First-principles data

We ran RPBE ΔSCF on r2SCAN+rVV10 geometries on a surface W atom (bonded to H and 10 W, and to C of the adsorbate; level with the adsorbate-free surface's top heavy atom; one of 2 alike) beside reacted EtI (split into C2H5 (on W) and I (on W)) on uncovered (110) face of tungsten (0.88 nm⁻² coverage) (remark: its lab check passed, but had no case like this; other products may be lower) and found that its core-level W 4f7/2 binding energy (from the Fermi level, calibrated to one measured line) is 31.22 eV and its core-level W 4f7/2 binding-energy shift (relative to the substrate's own line) is -0.17 eV.